Simulation summary

ordered Ba₀.₅Sr₀.₅SnN₂ (space group I4̄, No. 82) by DFT (PBEsol) (remark: doubtful: the cell and its end members may not have kept one structure) => excess enthalpy over a mechanical mixture of I4̄2d BaSnN₂ and I4̄2d SrSnN₂ 9.866 meV per atom